compound	case	functional	remark	result
cyclo[CH2CH2CH2CHCH]_ads → cyclo[CH2CH2CHCHCH]_ads + H_ads at the molybdenum (111) surface	-	optB88-vdW//rev-vdW-DF2	not checked against measurements	surface reaction energy ΔE, each adsorbate in its own cell -0.19 eV
CHCCC* → CHC* + C2* on Ru(0001)	-	r2SCAN+rVV10//rev-vdW-DF2	not checked against measurements	surface reaction energy ΔE, each adsorbate in its own cell -0.32 eV
CHCHCHC* → CHCHC* + CH* on Al-terminated θ-CuAl2(001)	-	optB88-vdW//rev-vdW-DF2	not checked against measurements	surface reaction energy ΔE, each adsorbate in its own cell -0.47 eV
W(110) (clean surface)	reaction Hf(MeCp)2Me(OMe) → C14H19HfO* + H* (by C-H scission; Hf(MeCp)2Me(OMe) = methoxo(methyl)bis(methylcyclopentadienyl)hafnium) at a full inhibitor layer of ethanol (bound by EtOH → C2H5O* + ½ H2; 6.7 per nm²), less one molecule per cell,, simulation cell cross-section 1.48 nm²	r2SCAN+rVV10	not checked against measurements; a product has no bond to the surface, and might desorb; the reference layer relaxed to a lower form	reaction energy before product desorption, relative to the separated reactants 0.32 eV
amorphous SiO2 with 4.1 OH/nm²	reaction pyrrole → NC4H4* + H* (by N-H scission, opening one of the surface's Si-O bonds), simulation cell cross-section 1.45 nm²	ωB97M-V//r2SCAN+rVV10	not checked against measurements; one patch of a glass that a learned potential made; the slab has a lower form	reaction energy before product desorption, relative to the separated reactants -0.04 eV
chlorine-passivated (2×1) reconstruction of the silicon (001) surface, outside the reaction site	reaction H* + H* → H2(g) (recombinative desorption) at the two atoms of one dimer (Si-H and Ge-H), periodic surface cell, 2.36 nm²	rev-vdW-DF2//r2SCAN+rVV10	not checked against measurements; other bonds change too; the surface rearranged as it relaxed	ΔE to the non-interacting products (reaction energy) 1.54 eV; ΔE_rxn (adsorbed products, before desorption) 1.43 eV; energy required to desorb the gaseous product 0.11 eV
the reaction Sc(CH3CH(CH2)CH3)Br2* + H* → ScBr2* + CH3CH(CH3)CH3* on Al/Sc-terminated Al3Sc(111)	-	optB88-vdW//rev-vdW-DF2	this method puts whole depositions too far uphill	surface reaction energy ΔE, each adsorbate in its own cell 0.04 eV
Si(111) with one Cl on each top Si atom	etch step H(g) → H (on the site's own Si), with the surface's Si-Si (the named bond) parted (the first reaction of H• near the Si-Si back bond of (*Si)2SiCl2; once the site has reacted with 1 Cl2), 1.15 nm^2 surface supercell	r2SCAN+rVV10	not checked against measurements; an adsorbed atom starts beneath the surface; includes the strain of a crowded layer; its electronic state is in doubt; the path was followed in a higher electronic state	reaction energy from the separated reactants to the product -2.51 eV
reaction SiCH3* + H* → CH4* + Si* on Si-terminated hexagonal MoSi2(10-11)	-	r2SCAN+rVV10//rev-vdW-DF2	not checked against measurements	surface reaction energy ΔE, each adsorbate in its own cell 0.54 eV
the reaction N2H4* + F* → NH2NH* + HF* on Ir(211)	-	r2SCAN+rVV10//rev-vdW-DF2	not checked against measurements	surface reaction energy ΔE, each adsorbate in its own cell 0.41 eV
β-Si3N4(0001) with Si-H and NH surface densities of 6.0 and 6.0 nm⁻²	reaction Si-H* + HfCl4 → Si-Cl* + HfHCl3, simulation cell cross-section 1.50 nm²	r2SCAN+rVV10	not checked against measurements	reaction energy before product desorption, relative to the separated reactants 0.31 eV; E(separated products) − E(separated reactants) 1.05 eV; energy of desorption of the volatile product 0.74 eV
H2O* + I* → HI* + OH* step on the (111) surface of Rh	-	rev-vdW-DF2	not checked against measurements	surface reaction energy ΔE, each adsorbate in its own cell 2.00 eV
bare TiN(100)	reaction SiMe3(NHSiMe3) → SiMe3* + NHSiMe3* (SiMe3(NHSiMe3) = hexamethyldisilazane), 1.16 nm² cell	r2SCAN+rVV10	not checked against measurements	reaction energy before product desorption, relative to the separated reactants -0.81 eV
decomposition of surface-bound Ni(PF3)3 to surface-bound Ni(PF3)2 and PF3 on silicon-terminated NiSi2(111)	-	rev-vdW-DF2	this method puts whole depositions too far uphill	surface reaction energy ΔE, each adsorbate in its own cell -0.01 eV
model native oxide of Mo: a-MoO3, 4.1 OH nm⁻²	reaction OH* + BuPO3H2 → O2P(OH)Bu* + H2O (BuPO3H2 = butylphosphonic acid), simulation cell cross-section 1.46 nm²	rev-vdW-DF2//r2SCAN+rVV10	not checked against measurements; one patch of a glass that a learned potential made; the path is probably at a poor site	reaction energy before product desorption, relative to the separated reactants -1.25 eV; E(separated products) − E(separated reactants) -0.18 eV; energy of desorption of the volatile product 1.07 eV
Co(0001) (clean surface)	reaction Ru(tmm)(CO)3 → Ru(tmm)(CO)2* + CO* (Ru(tmm)(CO)3 = tricarbonyl(trimethylenemethane)ruthenium) at a full inhibitor layer of ethanol (bound by EtOH → C2H5O* + ½ H2; 5.4 per nm²), simulation cell cross-section 1.47 nm²	r2SCAN+rVV10	not checked against measurements; a spectator ligand has slipped on or left its metal; the inhibitors move aside, over an unknown barrier	reaction energy before product desorption, relative to the separated reactants -0.19 eV
decomposition of surface-bound CHCC to surface-bound CH and C2 on silicon-terminated TaSi2(10-12)	-	RPBE//rev-vdW-DF2	not checked against measurements; the surface itself rearranges	surface reaction energy ΔE, each adsorbate in its own cell 0.34 eV
porous carbon-doped oxide (SiCOH) with a methyl-to-silicon ratio of 2:3 (Si27C18O45H54 supercell)	reaction Si-O + NH3 → Si-NH2 + H-O of one molecule with one Si-O bond, single site chosen for low product energy, bond length: 1.63 Å, attacked Si coordination: 3 O + 1 C, leaving O coordination: 2 Si, bond angle at that O: 138°	PBE0-D3(BJ) on r2SCAN+rVV10 geometries	the same calculation in r2SCAN+rVV10 missed its lab check on reaction energies; the glass is a bond-switching model	reaction energy ΔE referenced to the isolated molecule and the bare glass, negative if favorable 0.10 eV
amorphous Al2O3 with 7.2 OH per nm²	reaction O-[C3H9Si]* + MoCp2H2 → O-MoH(C5H5)2* + [C3H9Si]H (MoCp2H2 = bis(cyclopentadienyl)dihydridomolybdenum) at a full inhibitor layer of (dimethylamino)trimethylsilane (bound by SiMe3(NMe2) + H* → SiC3H9* + C2H7N; 2.7 per nm²), less one molecule per cell,, 1.11 nm² cell	ωB97M-V//r2SCAN+rVV10	not checked against measurements; one patch of a glass that a learned potential made; the slab has a lower form	reaction energy before product desorption, relative to the separated reactants 1.54 eV; E(separated products) − E(separated reactants) 1.54 eV
AlH3(ads) → AlH2(ads) + H(ads) on Al-terminated RuAl(100)	-	optB88-vdW//rev-vdW-DF2	this method puts whole depositions too far uphill	surface reaction energy ΔE, each adsorbate in its own cell 0.33 eV
reaction Ti(CH3)2(Cp)* → Ti(CH3)(Cp)* + CH3* on Al-terminated Al3Ti(110)	-	r2SCAN+rVV10//rev-vdW-DF2	this method puts whole depositions too far uphill; may include the slab's own magnetism	surface reaction energy ΔE, each adsorbate in its own cell 0.11 eV
CH3CHCH* -> CH2CHCH* + H* on δ-Ni2Si(100) with Ni termination, in the b < a < c setting	-	rev-vdW-DF2	not checked against measurements	surface reaction energy ΔE, each adsorbate in its own cell 0.38 eV
reaction TiF4* + Si* → TiF3* + SiF* on Si-terminated C54-TiSi2(111) precovered with 8.8 Si per nm²	cell cross-section 1.36 nm^2	optB88-vdW//rev-vdW-DF2	this method puts whole depositions too far uphill	surface reaction energy ΔE, each adsorbate in its own cell -0.12 eV
amorphous HfO2 with 6.7 OH per nm²	reaction C5H13O2Si* + H2O → C5H14O3Si + H* at a full inhibitor layer of trimethoxy(propyl)silane (bound by Si(nPr)(OMe)3 + H* → SiC5H13O2* + CH4O; 2.5 per nm²), 1.19 nm² cell	r2SCAN+rVV10	this method missed its lab check on layers' densities and losses; one patch of a glass that a learned potential made	reaction energy before product desorption, relative to the separated reactants -0.22 eV; E(separated products) − E(separated reactants) 1.14 eV; energy of desorption of the volatile product 1.36 eV
the reaction Ta(NH)Cl3* → Ta(NH)Cl2* + Cl* on N-terminated ε-TaN(10-11)	-	RPBE//rev-vdW-DF2	this method puts whole depositions too far uphill	surface reaction energy ΔE, each adsorbate in its own cell -0.84 eV
SiH(CH3)2* → SiHCH3* + CH3* on Cu(111)	-	rev-vdW-DF2	not checked against measurements	surface reaction energy ΔE, each adsorbate in its own cell 0.88 eV
splitting of surface-bound Mo(NH2)Cl3 into surface-bound Mo(NH2)Cl2 and one chlorine adatom on the (001) face of beta-Mo2N terminated by molybdenum and nitrogen	-	optB88-vdW//rev-vdW-DF2	this method puts whole depositions too far uphill	surface reaction energy ΔE, each adsorbate in its own cell 0.11 eV
amorphous hydrogenated silicon carbonitride (a-SiCN:H) containing 39 at.% hydrogen (Si36N22C28H54 model)	reaction Si-N + H2 → Si-H + H-N of one molecule with one Si-N bond, one representative reaction site, r(Si–N) = 1.73 Å, first shell of attacked Si: 2 N + 2 C, of leaving N: 1 H + 2 Si, at 121° and 123° from the N–Si bond	r2SCAN on r2SCAN+rVV10 geometries	the same calculation in r2SCAN+rVV10 missed its lab check on reaction energies; the glass is a bond-switching model	reaction energy ΔE referenced to the isolated molecule and the bare glass, negative if favorable 1.26 eV
Nb(110) with 0.8×10¹⁴ Br/cm² on its terrace	etch step *NbBr3 + *Br → NbBr4(g) (the Nb is an adatom, and takes Br from the terrace), 1.23 nm^2 surface supercell	r2SCAN+rVV10	not checked against measurements	surface reaction energy before product desorption 0.28 eV; reaction energy to the adsorbed product in its most stable configuration found 0.20 eV